Calculated properties

According to ωB97X-D3(BJ), an intermediate of the gas-phase reaction Ru(C2H5)Cp(CO)2 + Si(NH2)4 → Ru(NH2)Cp(CO)2 + Si(NH2)3(CH2CH3) (singlet, with both the old and the new bonds, off the path; second reactant: a molecular model of an amino group; surface modeled: silicon nitride) has a d(Si–C) for the bond formed by the reaction of 2.04 Å and a Si-C MBO (bond formed on reaction) of 0.85.

At the ωB97X-D3(BJ) level, the transition state of the gas-phase ligand exchange Rh(CH2CHCH2)3 + SiH3N(CH3)2 → Rh(CH2CHCH2)2(N(CH3)2) + SiH3CH2CHCH2 (singlet path, step 1 of 2) shows a d(Si–C) for the bond formed by the reaction of 2.18 Å and a Si-C MBO (bond formed on reaction) of 0.61.